DFT results

| Crystal | Symmetry | Method | Phonon contribution to the Helmholtz free energy (T = 50 K) [meV atom⁻¹] | Phonon contribution to the Helmholtz free energy (T = 100 K) [meV atom⁻¹] | Phonon contribution to the Helmholtz free energy (T = 200 K) [meV atom⁻¹] | Phonon contribution to the Helmholtz free energy (T = 298 K) [meV atom⁻¹] | Phonon contribution to the Helmholtz free energy (T = 600 K) [meV atom⁻¹] | Phonon contribution to the Helmholtz free energy (T = 1000 K) [meV atom⁻¹] |
|---|---|---|---|---|---|---|---|---|
| Al₂GeBr₈ | #12 | r2SCAN+rVV10 | 25 | 16 | -13 | -53 | -219 | -499 |
| CsVOF3 | Pbam | r2SCAN+U | 51 | 47 | 31 | 5 | -111 | -323 |
| CoGaB₂O₆ | #148 | r2SCAN+U | 108 | 108 | 104 | 95 | 40 | -82 |
| Ga₂BaAs₂O₇ | #155 | r²SCAN | 63 | 60 | 45 | 23 | -80 | -273 |